Calculated properties

Crystal & Space group & Theory & Result & experimental value \\
\hline
NiHg & Pm-3m & r2SCAN & density 14.31 g cm⁻³; cohesive energy of the solid 2.33 eV per atom; N(E_F) 0.58 per eV per atom & NiHg (AuCu (L1_0) type, P4/mmm): density 15.4 g/cm³ (X-ray density, X-ray diffraction) \\
TbMnWO6 & P21 & r2SCAN+U & density 7.44 g cm⁻³; formation energy with respect to competing phases 52 meV/atom & - \\
CsCaP & P4/nmm & PBE & density 3.20 g cm⁻³; formation energy with respect to competing phases -65 meV/atom; cohesive energy of the solid 2.85 eV per atom & - \\
Na2CdPb & Cmcm & r2SCAN & density 5.23 g cm⁻³; formation energy with respect to competing phases 21 meV/atom; cohesive energy of the solid 1.73 eV per atom; N(E_F) 0.181 per eV per atom & - \\
alpha-GaGeTe & - & r2SCAN+rVV10 & density 5.38 g cm⁻³; formation energy with respect to competing phases -2 meV/atom; cohesive energy of the solid 3.47 eV per atom & density 5.46 g/cm³ (rhombohedral, calculated from lattice parameters, X-ray) \\
Bi3Sb2Te4I & R3m & r2SCAN+D4 & density 7.03 g cm⁻³ & - \\
Cs2TiS6 & C2/c & r2SCAN+rVV10 & density 3.29 g cm⁻³; cohesive energy of the solid 3.82 eV per atom & - \\
Cs2KAuF6 & I4/mmm & r2SCAN+rVV10 & density 5.11 g cm⁻³; formation energy with respect to competing phases 13 meV/atom; cohesive energy of the solid 3.52 eV per atom & - \\
Ag2PS3 & P-1 & r2SCAN+D4 & density 4.56 g cm⁻³ & - \\
KCaF3 & Pnma & r2SCAN+rVV10 & density 2.78 g cm⁻³; formation energy with respect to competing phases 8 meV/atom; cohesive energy of the solid 4.91 eV per atom & KCaF3 (Pnma): density 2.67 g/cm³ (single crystal, laser host, lightly Yb-doped) \\
YbHgF4 & I41/amd & PBE & density 8.15 g cm⁻³; formation energy with respect to competing phases 103 meV/atom; cohesive energy of the solid 3.78 eV per atom; N(E_F) 1.18 per eV per atom & - \\
Cs4ZnO3 & C2/c & PBE & density 4.74 g cm⁻³; formation energy with respect to competing phases -16 meV/atom; cohesive energy of the solid 2.84 eV per atom & - \\
ScCr2NbS6 & R-3 & r2SCAN+rVV10 & density 3.75 g cm⁻³; cohesive energy of the solid 5.03 eV per atom & - \\
P2SeS2 & P43212 & r2SCAN & density 2.25 g cm⁻³; formation energy with respect to competing phases 57 meV/atom; cohesive energy of the solid 3.16 eV per atom & - \\
LaOsSi & P4/nmm & r2SCAN & density 9.08 g cm⁻³; formation energy with respect to competing phases -45 meV/atom; cohesive energy of the solid 6.28 eV per atom; N(E_F) 0.72 per eV per atom & - \\
CuGeF7 & Imma & r2SCAN & density 3.90 g cm⁻³; formation energy with respect to competing phases 1 meV/atom; cohesive energy of the solid 3.69 eV per atom & - \\
U3NbSb5 & P63/mcm & PBEsol & density 11.17 g cm⁻³; N(E_F) 2.35 per eV per atom & - \\
Ag4Cr5S10 & C2/m & r2SCAN+rVV10 & density 4.65 g cm⁻³; formation energy with respect to competing phases 43 meV/atom; cohesive energy of the solid 3.99 eV per atom; N(E_F) 0.26 per eV per atom & - \\
Pd5HgSe & P4/mmm & PBE & density 11.34 g cm⁻³; formation energy with respect to competing phases -19 meV/atom; cohesive energy of the solid 3.25 eV per atom; N(E_F) 0.33 per eV per atom & - \\
Mn2FeH5 & I4mm & r2SCAN & density 4.75 g cm⁻³; cohesive energy of the solid 2.87 eV per atom & - \\
brownmillerite Sr2MnGaO5 & - & r2SCAN+U+rVV10 & density 5.31 g cm⁻³; formation energy with respect to competing phases -13 meV/atom & - \\
ZrCuSn & F-43m & PBE & density 7.48 g cm⁻³; cohesive energy of the solid 4.60 eV per atom; N(E_F) 0.56 per eV per atom & - \\
Tl4CuO2I2 & Ibam & r2SCAN+rVV10 & density 7.65 g cm⁻³; formation energy with respect to competing phases 64 meV/atom; cohesive energy of the solid 3.13 eV per atom & - \\
Y5CoGe3 & P63/mcm & r2SCAN & density 5.69 g cm⁻³; formation energy with respect to competing phases 137 meV/atom; cohesive energy of the solid 4.80 eV per atom; N(E_F) 0.45 per eV per atom & - \\
KSi2BO6 & R3 & r2SCAN & density 2.63 g cm⁻³; formation energy with respect to competing phases 63 meV/atom; cohesive energy of the solid 6.13 eV per atom & - \\
CuBe3 & P-4m2 & PBE & density 4.29 g cm⁻³; formation energy with respect to competing phases 2 meV/atom; cohesive energy of the solid 3.79 eV per atom; N(E_F) 0.12 per eV per atom & - \\
Li4CoCr3O8 & P2/m & r2SCAN+U & density 4.51 g cm⁻³; formation energy with respect to competing phases 5 meV/atom & - \\
Li2Ti3O6 & Cmc21 & r2SCAN+U & density 3.68 g cm⁻³; formation energy with respect to competing phases 79 meV/atom & - \\
Tl2P2S6 & Immm & r2SCAN+rVV10 & density 4.54 g cm⁻³; formation energy with respect to competing phases -44 meV/atom; cohesive energy of the solid 3.44 eV per atom & - \\
VIBr2 & P-1 & r2SCAN+U & density 4.28 g cm⁻³ & - \\
Cs2TiF6 & P-3m1 & PBE & density 3.95 g cm⁻³; formation energy with respect to competing phases -75 meV/atom; cohesive energy of the solid 4.80 eV per atom & density 4.1 g/cm³ \\
Zr2Ni3Si4 & Cmce & r2SCAN & density 6.42 g cm⁻³; formation energy with respect to competing phases 6 meV/atom; cohesive energy of the solid 5.70 eV per atom; N(E_F) 0.35 per eV per atom & - \\